Within PBEsol, SnSi4C2Ge3 (Cm, monoclinic) is found to have an atomic volume of 17 Å³/atom.